Simulation summary

Calculations on BiAsO3 (P2_1/c) with r2SCAN+rVV10 shifted to the HSE06 gap yield a refractive index (589 nm, 51° from c) of 2.29, a RI at 589 nm (vibration direction 14° from a) of 2.32 and a n (E ∥ b, λ = 589 nm) of 2.33.
Calculations on Fe4Ti2O9 (P-1) with r2SCAN+U shifted to the HSE06 gap yield a refractive index (589 nm, 47° from c) of 1.95, a RI at 589 nm (vibration direction 39° from a) of 2.30 and a refractive index (589 nm, 46° from c) of 2.44.
With r2SCAN+rVV10 shifted to the HSE06 gap, we obtain for BrCl (Cmcm) a refractive index for 589 nm light polarised parallel to the a-axis of 1.66, a n (E ∥ b, λ = 589 nm) of 2.36 and a nc(589 nm) of 3.13.
Calculations on Bi7ScTi6O24 (P1) with r2SCAN shifted to the HSE06 gap + spin-orbit coupling yield a 589 nm refractive index along an indicatrix axis inclined at 12° to b of 2.45, a refractive index (589 nm, 21° from c) of 2.47 and a RI at 589 nm (vibration direction 5° from a) of 2.51.
Calculations on RbSn2VBr8 (P-1) with r2SCAN+U+rVV10 shifted to the HSE06 gap yield a RI at 589 nm (vibration direction 15° from a) of 2.15, a 589 nm refractive index along an indicatrix axis inclined at 37° to b of 2.15 and a refractive index (589 nm, 24° from c) of 2.20.
Calculations on AcFeO3 (Imma) with r2SCAN+U shifted to the HSE06 gap yield a refractive index for 589 nm light polarised parallel to the a-axis of 2.29, a n (E ∥ b, λ = 589 nm) of 2.29 and a nc(589 nm) of 2.31.
Calculations on CsTlAg2Br4 (I222) with r2SCAN+rVV10 shifted to the HSE06 gap yield a refractive index for 589 nm light polarised parallel to the a-axis of 2.10, a n (E ∥ b, λ = 589 nm) of 2.08 and a nc(589 nm) of 2.00.
Calculations on RbK2Mg3H9 (R-3m) with r2SCAN shifted to the HSE06 gap yield an ordinary index no at 589 nm (E ⊥ c) of 1.75 and a nc(589 nm) of 1.77.